rev-vdW-DF2//r²SCAN+rVV10 predicts that ZrN(100) + 28.6 H/nm² (adsorbed on the bare surface) (periodic surface cell, 0.84 nm² in area) (remark: a rebuilt layer, which a real surface needn't reach) has a work function of 3.79 eV and a change in work function from the unmodified surface of 1.07 eV.
r2SCAN gives a freestanding (100) thin film (t = 0.64 nm) of tetragonal ditungsten nitride (space group I4_1/amd, #141) (thickness of 3 atomic planes) (remark: this method missed its lab check on elements' work functions) a work function of 4.01 eV.
rev-vdW-DF2//r²SCAN+rVV10 predicts that initially unpassivated rhodium (111) surface with nitrogen adsorbed to an areal density of 1.3 atoms/nm² (periodic surface cell, 0.75 nm² in area) (remark: its electronic state is in doubt; r2SCAN+rVV10 missed its lab check on level shifts; r2SCAN+rVV10's magnetism here may be an artefact) has a work function of 5.54 eV and a change in work function from the unmodified surface of 0.10 eV.
rev-vdW-DF2//r²SCAN+rVV10 predicts that 8.2 O atoms nm⁻² on initially bare CoSi2(111) ending in a Si-Co-Si trilayer (periodic surface cell, 1.10 nm² in area) (remark: a rebuilt layer, which a real surface needn't reach) has a work function of 5.49 eV and a change in work function from the unmodified surface of 0.19 eV.
rev-vdW-DF2 gives N/θ-CuAl2(101) (Al/Cu-terminated), atomic adlayer (slab area 1.41 × 10⁻¹⁴ cm² per cell) (remark: the surface itself rearranges) a work function (0.7 per nm²) of 4.55 eV, a mean Bader charge per adsorbate (0.7 per nm²) of -2.45 e, a work function (4.3 per nm²) of 4.39 eV, a mean Bader charge per adsorbate (4.3 per nm²) of -2.42 e, a work function (6.4 per nm²) of 4.39 eV and a mean Bader charge per adsorbate (6.4 per nm²) of -2.23 e.
rev-vdW-DF2 gives an adlayer of atomic F on Al-terminated Ni2Al3(10-11) (1.21 nm² cell) a work function (0.8 per nm²) of 4.21 eV, a mean Bader charge per adsorbate (0.8 per nm²) of -0.91 e, a work function (4.1 per nm²) of 5.23 eV and a mean Bader charge per adsorbate (4.1 per nm²) of -0.92 e.
PBEsol on rescaled r²SCAN geometries gives a freestanding (010) thin film (t = 0.64 nm) of orthorhombic Cu3Al (space group Pmmn, #59) (a shorter than b, 5 atomic layers, Al/Cu-terminated on both faces) (remark: this method missed its lab check on elements' work functions) a work function of 4.50 eV.
r2SCAN predicts that a freestanding (0001) thin film (t = 0.71 nm) of hexagonal tungsten carbide (space group P-6m2, #187) (5 atomic layers thick, W-terminated top and bottom, top side covered with 6.8 ordered H adatoms per nm²) (remark: this method missed its lab check on elements' work functions) has a work function (mean of the top and bottom faces) of 4.66 eV.
rev-vdW-DF2//r²SCAN+rVV10 gives initially bare Nb(110), after adsorbing 3.3 N per nm² (0.92 nm² cell) (remark: r2SCAN+rVV10 missed its lab check on level shifts) a work function of 4.48 eV and a change in work function from the unmodified surface of -0.24 eV.
r2SCAN predicts that a freestanding (010) thin film (t = 2.48 nm) of orthorhombic zirconium disilicide (space group Cmcm, #63) (atomic layers: 16, termination: Si on Zr (both surfaces), as-cut outer layer spacing: 2.14 Å) (remark: this method missed its lab check on elements' work functions) has a work function of 5.38 eV.
PBEsol on rescaled r²SCAN geometries predicts that a freestanding (100) thin film (t = 3.09 nm) of cubic osmium monosilicide (space group Pm-3m, #221) (21-layer slab, Si-terminated on both sides) (remark: this method missed its lab check on elements' work functions) has a work function of 5.27 eV.
r2SCAN predicts that an isolated [0001] nanowire with a diameter of 1.25 nm, made of trigonal Pt2Al3 (space group P-3m1, #164) (40 atoms per unit cell, composition Al24Pt16) (remark: this method missed its lab check on elements' work functions) has a work function of 4.62 eV.
RPBE on rescaled r²SCAN geometries predicts that a freestanding (111) thin film (t = 1.12 nm) of cubic OsAl (space group Pm-3m, #221) (13-layer slab, Al-terminated on both sides) (remark: this method missed its lab check on elements' work functions) has a work function of 4.64 eV.
RPBE on rescaled PBEsol geometries predicts that a freestanding (0001) thin film (t = 1.19 nm) of hexagonal cobalt (space group P6_3/mmc, #194) (6-atomic-layer slab, ordered O adsorption on the top side at a coverage of 9.6 × 10¹⁴ atoms/cm²) (remark: this method missed its lab check on elements' work functions) has a work function (mean of the top and bottom faces) of 5.31 eV.
r2SCAN gives a free-standing 1.86 nm thick (0001) film of Ti (space group P63/mmc) (8 atomic layers) (remark: this method missed its lab check on elements' work functions; magnetic here, unlike the bulk, perhaps spuriously) a work function of 4.00 eV.
RPBE on rescaled r²SCAN geometries predicts that an isolated [100] nanowire with a diameter of 0.59 nm, made of cubic purple plague (space group Fm-3m, #225) (9 atoms per unit cell, composition Al6Au3) (remark: this method missed its lab check on elements' work functions; partly reconstructed from the ideal cut; run without spin, though it may be magnetic) has a work function of 3.93 eV.
RPBE on rescaled r²SCAN geometries gives an isolated [100] nanowire with a diameter of 1.17 nm, made of orthorhombic platinum silicide (space group Pnma, #62) (40 atoms per unit cell, composition Pt20Si20) (remark: this method missed its lab check on elements' work functions; partly reconstructed from the ideal cut) a work function of 4.60 eV.